Calculated properties

At the r²SCAN+rVV10 level, β-Mn-type Mo3Al2C(100) on top of rock-salt MgO(100) shows a shortest interatomic distance across the interface of 1.95 Å and an interface dipole Δ of 2.34 eV.